First-principles data

| crystal | space group | system | method | result |
|---|---|---|---|---|
| ordered TiVSi$_{1.5}$Ge$_{0.5}$ | Pm, no. 6 | ε_[010] = +1%, uniaxial | DFT (PBE) | electronic DOS in a window of about ±0.2 eV centered on the Fermi energy 0.732 states/eV per atom; E$_{strain}$ 0.721 meV atom⁻¹; applied uniaxial stress (σ > 0 for tension) 1.614 GPa |
| C15 TaCo$_{2}$ | Fd$\bar{3}$m, no. 227 | - | DFT (PBE) | magnetic moment per atom 0.23 μ_B/atom |
| Rb2PdI6 | Fm-3m | - | DFT (r2SCAN) | formation energy -1.05 eV per atom |
| Ge$_{2}$Sc$_{2}$SeTe$_{4}$ | Cm, no. 8 | - | r²SCAN+rVV10 | orientationally averaged effective hole mass (harmonic average) 0.155 m0 |